Computed values

* (1 3 2) Lu2Hf2O7 surface in C2/m: r2SCAN meta-GGA surface energy 1.29 J/m2
* BaV3O8 in P21/m, (001) surface: r2SCAN+U+rVV10 surface energy 0.68 J/m2
* Ca4P2O in I4/mmm: HSE06 hybrid DFT calculated least direct gap 2.30 eV
* Mg5ZrPd6 in Immm: r2SCAN meta-GGA density 7.21 g/cm³, energy above competing phases 2 meV/atom, cohesive energy 3.95 eV/atom, states at Fermi level 0.43 per eV per atom
* AgIn2SbTe2 in I-4m2: HSE06 hybrid DFT calculated band gap 0.49 eV
* GaAl2N3 in Cm: r2SCAN meta-GGA bulk modulus 206 GPa
* (0 1 3) Mn3Fe9Rh surface in P1: r2SCAN meta-GGA surface energy 2.25 J/m2
* SrTiSi2O7 in Cmcm, neutral O vacancy: r2SCAN meta-GGA change of the net moment by a vacancy 0.00 μB
* MgBeTe2 in I-42d, Cd in an interstitial position (Cd_i): the study of a defect (r2SCAN+rVV10, against HSE06's band edges) defect's formation energy in mid-gap, under the growth that favours it 2.70 eV, interstitial's formation energy in mid-gap, from its element 2.59 eV
* CuPt-ordered GaAlAs2 in R3m: r2SCAN meta-GGA electronic permittivity by r2SCAN 9.79
* low quartz (SiO2), Si-site Fe (Fe_Si): the study of a defect (r2SCAN, along one configuration coordinate) width of the defect's emission band at half its height, at 300 K 0.86 eV, defect's Huang-Rhys factor 12.0
* PbDy2Te4 in Pnma: r2SCAN+rVV10 shear modulus 20 GPa, Young's modulus 51 GPa
* Y3C in Immm: r2SCAN+D4 bulk modulus 58 GPa
* AgAlSeS in Cc, start: r²SCAN: G0W0@r2SCAN least direct gap by G0W0 from r2SCAN 2.99 eV, excess of the least direct gap over the band gap by G0W0 from r2SCAN 0.00 eV
* Nb2PdTe6 in C2/m: vdW-DF3-opt2 formation energy -0.40 eV/atom
* Al5Sb3Te3 in Cm: r2SCAN meta-GGA formation energy -0.38 eV/atom
* (1 0 0) In4PbBi3 surface in I4/mcm: r2SCAN+rVV10 work function 4.01 eV
* LaGeBO5 in P31, (10-10) surface: r2SCAN meta-GGA surface energy 0.99 J/m2
* forsterite (Mg2SiO4) in Pnma: r2SCAN (on a learned potential's structures, which DFT didn't relax again where its forces were small, with any size correction from that potential's own relaxations) migration barrier for interstitial Cu along the easiest path 0.982 eV
* Sc8Ti9SnB36 in R-3m: r2SCAN meta-GGA net magnetic moment 0.00 μB/atom
* In2AsS in P4/mmm: r2SCAN meta-GGA density 6.25 g/cm³, energy above competing phases 109 meV/atom, cohesive energy 3.09 eV/atom, states at Fermi level 0.23 per eV per atom
* CuCd2AlTe4 in I-42m: r2SCAN meta-GGA formation energy -0.48 eV/atom
* (1 1 0) Zn2GaBi5 surface in Cm: r2SCAN+rVV10 surface energy 0.49 J/m2
* Ba2HfO4 in Pbam: r2SCAN meta-GGA electronic permittivity by r2SCAN 4.05
* α-MnAs in P63/mmc, (20-23) surface: r2SCAN meta-GGA surface energy 0.87 J/m2
* BaScO3 in Pm-3m: DFT (PBEsol) volume 14.2 Å³/atom
* (1 0 1) Ni3B surface in Pnma, no spin: r2SCAN meta-GGA surface energy 2.47 J/m2
* (2 0 -1) HfZr4N surface in C2/c: r2SCAN meta-GGA work function 4.26 eV
* (11-23) Ta4V9 surface in R-3m: r2SCAN meta-GGA work function 3.85 eV
* ZnAl2GeN4 in Pmn21: G0W0@r2SCAN (with r2SCAN's spin-orbit coupling added) calculated least direct gap by G0W0 with spin-orbit coupling 4.84 eV, calculated excess of the least direct gap over the band gap by G0W0 with spin-orbit coupling 0.00 eV
* Mg2Ga2Se3S2 in P-3m1: r2SCAN+rVV10 calculated band gap 1.17 eV
* Na2Ag4In3 in P-3m1, (10-10) surface: r2SCAN meta-GGA work function 3.51 eV